| Crystal | Case | Method | Remark | Solute-induced increase in specific grain boundary resistance [fΩ m²] | RA product [fΩ m²] | Average electron reflection coefficient [%] | Landauer conductance divided by cross-sectional area [×10¹⁵ S/m²] |
|---|---|---|---|---|---|---|---|
| Mg at the Σ9 symmetric tilt GB in bcc Mo with boundary plane (114) and tilt axis [1-10] | substituting for Mo, 2.37 solute atoms per nm² | r2SCAN + Landauer transport | this method missed its lab check on pure metals' clean boundaries; may not be converged | 0.027 | 0.917 | 53.0 | 0.5775 |
| interstitial C at an asymmetric Σ75 (3 -4 0)/(2 -11 10) GB in fcc Cu, 52.2° | site ranked 2 of 70 from the most stable by a learned potential, 1.04 solute atoms per nm² | PBEsol + Landauer transport | the same calculation in r2SCAN missed its lab check on pure metals' clean boundaries | 0.095 | 0.290 | 25.3 | 0.8732 |